harmonic transition-state theory on r²SCAN+rVV10//rev-vdW-DF2 gives CCCCC* dissociation into CCC* and C2* on Ru(0001) (remark: the same calculation in rev-vdW-DF2 missed its lab check on barriers; the barrier may be too low, as DFT didn't follow the whole path) a log10 of the forward rate constant in s⁻¹ (200 °C) of 0.2, a log10 of the forward rate constant in s⁻¹ (300 °C) of 2.4, a log10 of the forward rate constant in s⁻¹ (400 °C) of 3.9 and a log10 of the backward rate constant in s⁻¹ (300 °C, per site at unit coverages) of 0.1.
harmonic transition-state theory on rev-vdW-DF2 predicts that the reaction Mo(CH2CHCH2)Cp(CO)* → Mo(CH2CHCH2)(CO)* + (Cp)* on Mo(111) (remark: this method missed its lab check on barriers; DFT didn't follow the whole path) has a log10 of the forward rate constant in s⁻¹ (200 °C) of 9.4, a log10 of the forward rate constant in s⁻¹ (300 °C) of 10.2, a log10 of the forward rate constant in s⁻¹ (400 °C) of 10.7 and a log10 of the backward rate constant in s⁻¹ (300 °C, per site at unit coverages) of 5.9.